PBEsol predicts that MgZnTe2 (Pmn21) has a V/N of 30.6 Å3/atom. PBEsol gives AlSc2Cu3SiSe8 (P-4) a V/N of 23.3 Å3/atom.